Computed values

Within r2SCAN meta-GGA, AmI2 (americium iodide) in P2_1/c is found to have an E_form of -1.81 eV per atom.